Calculated properties

## amorphous In-Ga-Zn oxide (In:Ga:Zn = 5:1:6), O atom (bonded to 2 In and 2 Zn; 3.12 Å from the defect) at an O vacancy with one H 2.0 Å away (charge -1; as H on metal; the missing O was bonded to 1 In, 1 Ga and 1 Zn; the metals nearest to the vacant site are Zn at 1.6 Å, Ga at 1.7 Å, In at 2.3 Å, Zn at 3.4 Å and In at 3.4 Å)
r2SCAN meta-GGA results
remark: such values missed their lab check; a learned potential made the glass; it may ionize in a larger cell; metals trap two of the electrons, and in HSE06 such forms are almost never as stable as charge +1
¹⁷O quadrupole coupling C_Q (eQV_zz/h): 3.21 MHz
EFG tensor asymmetry: 0.36

## carbon (C) (No. 227), defect pair of silicon at a substitutional site and magnesium at a substitutional site, charge -1, spin 1/2, about Cs symmetry, nucleus: C with 4 C at 1.49 to 1.58 Å, 2.2 Å from the atom with the most spin, mean of 2 alike
r2SCAN on HSE06 geometries results
N↑ − N↓ in the atom's Voronoi cell: 0.019 electrons

## zinc-blende ZnSe (No. 216), zinc monovacancy, charge-state-specific ground-state geometry
HSE06 hybrid DFT results
remark: not checked against measurements
Fermi level above E_V at which the stable charge state changes between 0 and -1, for a hydrostatic volume change of -1.5%: 0.627 eV

## wurtzite zinc oxide (No. 186), defect pair of lithium in an interstitial position and lithium on the zinc site, charge 0, Cs symmetry, local vibrational mode: the 4th highest of 8, in a phonon gap
r2SCAN meta-GGA results
remark: the structure may be metastable in r2SCAN
fractional contribution to the mode's kinetic energy from the defect lithium atom whose nearest oxygen neighbour is further away: 0.27
fractional contribution to the mode's kinetic energy from the larger contributor of 2 oxygen atoms 1.95 Å from the defect's lithium: 0.22
mode kinetic energy fraction on O at 1.95 Å from the defect Li atom (lower value of 2 such neighbors): 0.22
kinetic energy fraction of the mode localised on the largest contributor of the 4 Zn neighbours at 2.56 Å from the defect Li: 0.04
fraction of the mode's kinetic energy on a Zn atom 2.56 Å from the defect's Li atom (2nd largest fraction among 4 such atoms): 0.04
fraction of the mode's kinetic energy on a Zn atom 2.56 Å from the defect's Li atom (3rd largest fraction among 4 such atoms): 0.03

## the reaction Rh(cod)(Cp)* → Rh(cyclo[CCH2CH2CHCHCH2CH2CH])(Cp)* + H* on Rh(211) precovered with 7.9 O per nm², 1.78 nm² cell, cod: 1,5-cyclooctadiene
harmonic transition-state theory on optB88-vdW//rev-vdW-DF2 results
remark: the same calculation in rev-vdW-DF2 missed its lab check on clean surfaces' barriers; the surface itself rearranges; the layer rearranges into a higher form than its reference, and a lower one may exist; an adsorbate's ring lies on the surface, and has nearly left its metal; the barrier may be too high, as the path starts above the reactants' lowest state; may be too fast, as any rise to the separated fragments isn't counted
log10 of the forward rate constant in s⁻¹ at 200 °C: 4.8
log10 of the forward rate constant in s⁻¹ at 300 °C: 6.3
log10 of the forward rate constant in s⁻¹ at 400 °C: 7.4

## ScAl (Pm-3m), free-standing 0.48 nm thick (110) film, 2 atomic layers, 300 K, current along [1-10]
RPBE on rescaled r2SCAN geometries results
remark: not checked against measurements
ballistic conductance per width G/W at -0.2 eV relative to the Fermi level: 3.70 G₀/nm
ballistic conductance per width G/W at -0.1 eV relative to the Fermi level: 4.17 G₀/nm
ballistic conductance per width G/W at +0.1 eV relative to the Fermi level: 4.44 G₀/nm
ballistic conductance per width G/W at +0.2 eV relative to the Fermi level: 3.62 G₀/nm

## bare hexagonal La2O3(0001), surface O atom (bonded to N of the adsorbate; 2.7 Å above the adsorbate-free surface's top heavy atom) beside reacted NF3 (split into NO (with O from the slab, on La and O) and 3 × F (on La)), coverage 0.83 per nm²
r2SCAN on r2SCAN+rVV10 geometries results
remark: other products may be lower
atoms-in-molecules (AIM) charge on O in the ground state: -0.49 e

## single Ni adatom at an A step (with a square microfacet) of Au(111)
transition-state theory on RPBE with r2SCAN+rVV10's prefactor results
remark: the same calculation in r2SCAN+rVV10 missed its lab check on barriers
jump rate per path over the step edge to the lower terrace at 25 °C: 100000 s⁻¹
jump rate per path over the step edge to the lower terrace at 100 °C: 3.4e+06 s⁻¹
jump rate per path over the step edge to the lower terrace at 250 °C: 1.8e+08 s⁻¹
jump rate per path over the step edge to the lower terrace at 400 °C: 1.6e+09 s⁻¹

## silicon-I, defect pair of nitrogen at a substitutional site and carbon at a substitutional site, spin state with total moment 1 μB for defect charge 0 and 0 μB for defect charge -1
HISS results
ΔQ (0/-1): 0.94 amu^½ Å
largest shift in atomic position between the relaxed 0 and -1 charge states: 0.07 Å

## rhodium silicide (RhSi) (No. 62), P_i diffusion, at the energy minimum P displaces one Si atom and sits on its lattice site
PBEsol on rescaled r2SCAN geometries results
remark: not checked against measurements; the lowest interstitial has a host atom off its site, which may take a high barrier to reach; in the undisturbed crystal it would dissolve less, bind to vacancies more strongly and perhaps move faster; one hop wasn't confirmed by a DFT saddle, so a barrier may be higher; reaching this path from the most stable site may cost more
E_m along [010] (no ZPE): 0.84 eV
diffusion barrier along [010] with r2SCAN zero-point correction: 0.83 eV

## In-Ga-Zn oxide (amorphous, 3:2:1 metal atomic ratio), Ga atom (bonded to 4 O at 1.82 to 1.88 Å), defect-free, melt-quenched sample 6
r2SCAN with semicore states results
remark: such values missed their lab check; a learned potential made the glass; the sign means little, as η is near 1
⁷¹Ga QCC (C_Q): 16.5 MHz

## iridium oxide (IrO2) (No. 136), dissolved Sc, chemical-potential range limited by precipitation of the pure elements or by vacancies forming spontaneously, without other compounds as competing phases
RPBE on r2SCAN geometries results
remark: the same calculation in r2SCAN missed its lab check
Ir-rich equilibrium activation enthalpy of diffusion via V_Ir, with its most stable site as the zero of energy: 6.20 eV
activation energy for Ir-vacancy-mediated diffusion at equilibrium under O-rich conditions, referenced to the most stable site: 4.38 eV

## α-cristobalite SiO2(101) surface with 4.9 single silanol groups per nm², band of the bend of CH bonded to two C and Ir (mixed with the skeletal bend at CH bonded to two C and Ir; rock of CH2 bonded to two C; the 5th highest in wavenumber of 5 such; one mode per cell) at the reacting site after the step O-H* + Ir(MeCp)(chd) → O-Ir(chd)* + MeCpH (chd = 1,3-cyclohexadiene), slab model with a cell area of 1.6 nm²
r2SCAN+rVV10 results
remark: the product may have lower forms
portion of the band attributable to the stated motion: 40 %

## Ta3B4 (No. 71)
r2SCAN meta-GGA results
remark: not checked against measurements
contribution of open sheets to the total Fermi surface area: 81 %
S_e,closed/S_FS (area ratio, closed electron pockets to total Fermi surface): 20 %

## gallium nitride (GaN) (No. 186), Mn on Ga's site at the perfect basal screw dislocation, Burgers vector 1/3⟨11-20⟩, line along ⟨11-20⟩, core structure: shuffle set, in the middle of a six-membered ring, one defect per 12.7 Å of line
r2SCAN meta-GGA results
nearest-neighbor distance of Mn in bulk, q = 0: 1.91 Å
Löwdin partial charge of Mn in the bulk for the 0 charge state: 1.42 e
Hirshfeld moment on the Mn atom in the bulk crystal (q = 0): 3.55 μB
relaxation volume Ω_rel in the bulk for charge state 0: 1.3 Å³

## C-type yttrium oxide, antimony on the yttrium site, charge +1, spin 1/2, on the Y site with 6 O at a mean 2.28 Å, about C3 symmetry, nucleus: Sb with 6 O at 2.12 to 2.22 Å, part of the defect and with the most spin
HSE06 hybrid DFT results
remark: this charge is never the stable one; the isotropic part lacks core polarization
smallest-magnitude principal value of the ¹²¹Sb hyperfine tensor: 15607 MHz
antimony-121 hyperfine interaction tensor eigenvalue of second-largest magnitude: 15607 MHz
¹²¹Sb A-tensor eigenvalue with the largest absolute value: 15673 MHz

## (001)-oriented polar orthorhombic Hf0.5Zr0.5O2 (space group Pca2_1) between short-circuited (110)-oriented tungsten electrodes, 8 cation planes thick, ordered alloy, bcc W strained to fit the film, abrupt single-domain model, polarization counted from cubic fluorite, with 1/2 O removed for each outermost cation at its top interface, at the bottom electrode
TASK on r2SCAN+rVV10 geometries results
remark: the same calculation in r2SCAN+rVV10 missed its lab check; includes any change in the interface's bonding
electron barrier change ΔΦ_n upon polarization switching (away from the electrode minus toward it): -0.63 eV

## Ru(0001), with a quarter layer of O in hcp hollows (2×2), intact adsorbed SiMe3(OMe), coverage 0.99 per nm²
r2SCAN on r2SCAN+rVV10 geometries results
post-adsorption work function φ: 4.07 eV

## (110) surface of copper, initially bare, with 2.8 bromine atoms added per square nanometer, recoil ejection of Br from the surface, outermost Br atom with 2 Br-Cu bonds to the surface, 3.941 eV recoil along the outward surface normal, 0.72 nm² cell, 0 K, single trajectory
r2SCAN molecular dynamics results
restoring force on Br at 17.18 fs: 1.85 eV/Å
restoring force on Br at 37.69 fs: 1.74 eV/Å
restoring force on Br at 62.6 fs: 1.24 eV/Å
restoring force on Br at 87.82 fs: 0.81 eV/Å
restoring force on Br at 123.06 fs: 0.37 eV/Å
restoring force on Br at 158.93 fs: 0.20 eV/Å

## amorphous-phase Nb2O5, reaction Nb-O + H2 → Nb-H + H-O of one molecule with one Nb-O bond, lowest among the bonds of this kind examined
r2SCAN+rVV10 results
remark: this method missed its lab check on reaction energies; a learned potential made the glass; the search is unsure in glasses with a metal; reducing the cations instead may be far more favourable; the attacked bond doesn't fully break
ΔE_rxn (vs. free molecule + empty glass, negative = favourable): -0.36 eV

## amorphous-phase In2O3, reaction In-O + NH3 → In-NH2 + H-O of one molecule with one In-O bond, a single bond of length 2.21 Å selected for low TS energy, target In bound to 5 O, departing O bound to 4 In at 86°, 94° and 146° from the bond
r2SCAN on r2SCAN+rVV10 geometries results
remark: barely checked against measurements; a learned potential made the glass; other bonds change too; probably about 0.2 eV too low, to judge by coupled cluster on molecules; the search is unsure in glasses with a metal
reaction barrier measured from the molecule's most stable state beside the bond: 0.32 eV

## low-density amorphous structure of InGaZnO4 at 5.53 grams per cubic centimetre, O atom (bonded to 1 In and 2 Ga; 3.71 Å from the defect) at interstitial H (charge +1; as a hydroxyl; nearest metals In at 2.5 Å, In at 2.6 Å, Ga at 2.9 Å, In at 3.2 Å and In at 3.5 Å)
r2SCAN meta-GGA results
remark: not checked against measurements; a learned potential made the glass; without the cell's charged background, about 0.2 eV higher per unit of positive charge; with the core hole its sign may differ
initial-state O 1s core-level shift (CLS) from the mean O binding energy in the defect-free film: 0.36 eV
initial-state O 1s core-level binding energy shift relative to the same atom in the defect-free structure: -0.04 eV

## osmium (Os) (No. 194), dissolved Li
PBEsol on r2SCAN geometries results
remark: the same calculation in r2SCAN missed its lab check on differences between solutes
equilibrium activation enthalpy of vacancy-assisted diffusion, with its most stable site as the zero of energy: 6.07 eV

## Pca2_1 Hf0.5Zr0.5O2:(La,Ti) with 12.5% La and 6.25% Ti on the cation sublattice and 3.12% charge-compensating V_O on the O sublattice, fully relaxed, single Hf13Zr13La4Ti2O62 SQS
r2SCAN+rVV10 results
remark: not checked against measurements
arithmetic mean of the Voigt and Reuss bulk moduli: 181 GPa
G_H: 79 GPa

## hydroxylated m-ZrO2(-111) at a bridging OH coverage of 4.5 nm⁻², N atom (in C3H9NOZr; bonded to 2 C and Zr) of the adsorbed product of the step (O)2Zr(NEtMe)2* + H2O → (O)2Zr(NEtMe)(OH)* + HNEtMe (earlier: Zr(NEtMe)4 binds at O-H and loses NEtMe as HNEtMe, then the grafted group loses NEtMe as HNEtMe to another O-H), at a coverage of 0.75/nm²
HSE06 ΔSCF on r2SCAN+rVV10 geometries results
remark: not checked against measurements; the product may have lower forms
N 1s CLS vs. N bonded to 2 C and Zr in gaseous tetrakis(ethylmethylamido)zirconium(IV): -0.45 eV

## diffusion of subsurface H toward the Mo(100) surface, hydrogen overlayer of 10.1 atoms/nm² (8 per cell), most loosely bound atom migrating from its most stable interstitial site in the top 2.15 Å to its most stable adsorption site, others left adsorbed
rev-vdW-DF2 results
remark: not checked against measurements; the saddle leads to a state with another adatom moved
overall energy barrier without zero-point correction: 0.01 eV
zero-point energy (ZPE) contribution to the activation barrier: -0.03 eV
preexponential factor A at 300 °C: 9.8e+12 s⁻¹

## SiF3-NHSiF3 + H3PO4 reaction in water (Si–N bond breaking, silicon nitride cluster model), 3 additional explicit H₂O, etchant at 1 mol L⁻¹, associative reaction path
r2SCAN-D4/SMD//B3LYP-D4 results
remark: this method missed its lab check
Gibbs energy of the third reaction intermediate (adduct) minus the summed Gibbs energies of the individual reactants at 25 °C: -20.7 kJ mol⁻¹
G(TS4) − G(separated reactants) for Si–N cleavage with H transfer at 25 °C: -5.9 kJ mol⁻¹
relative free energy of the product complex (PC) at 25 °C, with the sum of the isolated reactants set to zero: -24.8 kJ mol⁻¹

## the aqueous cleavage of the Ge-Ge bond of GeH2(OH)-GeH3 (a cluster model of germanium) by NH2O⁻, 3 further explicit waters, etchant at 1 mol/L, associative path
PBE0-D3(BJ)/SMD//B3LYP-D4 results
remark: this method missed its lab check
free energy of the pre-reaction complex with respect to the isolated reactants at 25 °C: 3.9 kJ mol⁻¹
Gibbs energy change from the separated reactants to the first intermediate (adduct) at 25 °C: 10.5 kJ mol⁻¹
ΔG(TS2, Ge–Ge cleavage) vs. separated reactants at 25 °C: 66.2 kJ mol⁻¹
Gibbs free energy of the second intermediate (bond cleaved, new group on the central atom) relative to the separated reactants at 25 °C: 50.3 kJ mol⁻¹
Gibbs free energy change at 25 °C from the isolated reactants to the third transition state (transfer of hydrogen): 76.6 kJ mol⁻¹
relative free energy of the product complex (PC) at 25 °C, with the sum of the isolated reactants set to zero: 17.5 kJ mol⁻¹

## H-covered Ge(110) with one adatom bound to each topmost Ge, etch step (*Ge)(*GeH)2GeH + Br2(g) → (*Ge)(*GeH)GeHBr + *GeHBr (Br2 breaking the Ge-Ge chain bond), lateral cell size: 1.36 nm²
r2SCAN+rVV10 results
remark: its k-points omit Γ, so the gap may be too wide
HOMO level of the slab before the etch step (E_vac = 0): -4.97 eV
LUMO level of the slab before the etch step (E_vac = 0): -2.84 eV
highest occupied eigenvalue of the reacted slab, referenced to the vacuum level, with no gas-phase products present: -5.34 eV
lowest unoccupied orbital energy ε_LUMO of the slab relative to E_vac (post-step, any volatile product removed): -3.45 eV

## gaseous CrO2Cl, name: chlorodioxochromium
binary-encounter-Bethe (BEB) theory on G0W0 levels//ωB97X-D3(BJ) results
remark: not checked against measurements
σ_max (total electron-impact ionization): 9.29 Å²
electron impact energy at maximum σ_ion: 90 eV

## an extra Ni atom in amorphous Ta3N5, charge +1, mean over cells' lowest sites
r2SCAN meta-GGA results
remark: a learned potential made the glass
Bader effective charge of Ni, positive for electron loss: 0.84 e
total spin moment M_tot: 1 μB

## wurtzite AlN (P63mc), Be on Al's site next to C on N's site, charge -1, spin 1/2, about C3v symmetry, nucleus: N with 1 Be at 1.77 Å and 3 Al at 1.88 to 1.89 Å, 3.09 Å from the atom with the most spin, mean of 3 alike
r2SCAN on HSE06 geometries results
remark: in a test radical the isotropic part was over 25% off the all-electron value
¹⁴N isotropic hyperfine coupling constant: 7.18 MHz
¹⁴N anisotropic hyperfine constant b (A∥ = a + 2b): 1.87 MHz